rhombohedral Lu-Fe compound Lu₂Fe₁₇ (R-3m, no. 166) | MACE-MPA-0 (machine-learned potential) | bulk modulus 116 GPa
tetragonal iron vanadium indium nitride FeV₂InN (P4/mmm, no. 123), on the lattice of FeCo2InN | r2SCAN | bulk modulus 280 GPa